Calculated properties

ordered Sc₀.₅In₀.₅N (space group R-3m) (biaxial ε∥ = +1%, (0001) plane) was studied in PET-OMAD-S (machine-learned potential), where its energy difference ΔE with respect to the unstrained lattice equals 2.982 meV per atom and its mean biaxial stress (tension positive) equals 3.976 GPa. F₆SiTl₂ (space group Fm-3m) (biaxial ε∥ = -3%, (111) plane) was studied in DFT (PBEsol), where its energy difference ΔE with respect to the unstrained lattice equals 2.938 meV per atom and its mean biaxial stress (tension positive) equals -0.904 GPa. Within SevenNet-l3i5+D3(BJ) (machine-learned potential), the sodium manganese oxide NaMnO₂ (space group P2/c) (biaxial ε∥ = -1.6%, (010) plane) is found to have an energy difference ΔE with respect to the unstrained lattice of 4.030 meV per atom and a mean biaxial stress (tension positive) of -3.710 GPa. HfZrTi2Se8 (space group Pmm2) (+3.6% shear strain between [100] and [010]) was studied in PBE+D3(BJ), where its energy difference ΔE with respect to the unstrained lattice equals 2.832 meV per atom and its shear stress equals 1.049 GPa. the sodium copper oxide NaCuO (space group I4/mmm) (biaxial ε∥ = -2.4%, (001) plane) was studied in SevenNet-0 (machine-learned potential), where its energy difference ΔE with respect to the unstrained lattice equals 6.729 meV per atom and its mean biaxial stress (tension positive) equals -3.033 GPa. Within SevenNet-0+D3(BJ) (machine-learned potential), MgCdSn2O6 (space group R3) (+1% biaxial strain in the (0001) plane, other dimensions held) is found to have an energy difference ΔE with respect to the unstrained lattice of 2.894 meV per atom and a mean biaxial stress (tension positive) of 3.660 GPa. Within PBE+D3(BJ), In2SeS (space group R3m) (+0.75% biaxial strain in the (0001) plane) is found to have an energy difference ΔE with respect to the unstrained lattice of 0.715 meV per atom and a mean biaxial stress (tension positive) of 0.576 GPa. Within SevenNet-l3i5 (machine-learned potential), ordered WGe₀.₅Si₁.₅ (space group Pm) (-1.5% uniaxial deformation along [001]) is found to have an energy difference ΔE with respect to the unstrained lattice of 2.958 meV per atom and a tension-positive uniaxial stress of -4.564 GPa. Within PET-OMat-S (machine-learned potential), the In-Cu compound In₂Cu (space group Fm-3m) (+0.8% uniaxial deformation along [001]) is found to have an energy difference ΔE with respect to the unstrained lattice of 0.253 meV per atom and a tension-positive uniaxial stress of 0.453 GPa. Within PBE+D3(BJ), CuP₂SbSe₆ (space group P-31c) (+1.6% biaxial strain parallel to (11-20), zero out-of-plane strain) is found to have an energy difference ΔE with respect to the unstrained lattice of -2.362 meV per atom and a mean biaxial stress (tension positive) of 0.287 GPa. the Mn-Fe-Pt-Ni compound MnFePtNi₅ (space group Immm) (-1% uniaxial deformation along [001]) was studied in SevenNet-0 (machine-learned potential), where its energy difference ΔE with respect to the unstrained lattice equals 0.429 meV per atom and its tension-positive uniaxial stress equals -1.091 GPa. Within bond-order (force field), zincblende CdSe (space group F-43m) (-1.5% uniaxial deformation along [001]) is found to have an energy difference ΔE with respect to the unstrained lattice of 0.733 meV per atom and a tension-positive uniaxial stress of -0.548 GPa. the silver magnesium gallium selenide AgMg₂GaSe₄ (space group Pmn2₁) (+3.6% biaxial strain parallel to (010), zero out-of-plane strain) was studied in r2SCAN+D4, where its energy difference ΔE with respect to the unstrained lattice equals 23.67 meV per atom and its mean biaxial stress (tension positive) equals 3.875 GPa. the titanium vanadium nitride Ti₄VN₅ (space group R-3m) (biaxial ε∥ = +2.25%, (11-20) plane) was studied in MACE-MPA-0 (machine-learned potential), where its energy difference ΔE with respect to the unstrained lattice equals 12.92 meV per atom and its mean biaxial stress (tension positive) equals 9.599 GPa. Within rigid-ion Morse (force field), ordered Ba₀.₅Sr₀.₅Zr₀.₅Ti₀.₅O₃ (space group Pmm2) (-2.4% uniaxial deformation along [001], cell otherwise fixed) (remark: doubtful) is found to have an energy difference ΔE with respect to the unstrained lattice of 8.072 meV per atom and a tension-positive uniaxial stress of -8.185 GPa. the cobalt selenide CoSe (space group P6₃/mmc) (+0.5% uniaxial deformation along [0001]) was studied in CHGNet 0.3.0 (machine-learned potential) (remark: doubtful: it relaxed to a cell whose proportions differ from the given one's by over 8%), where its energy difference ΔE with respect to the unstrained lattice equals 0.175 meV per atom and its tension-positive uniaxial stress equals 0.794 GPa.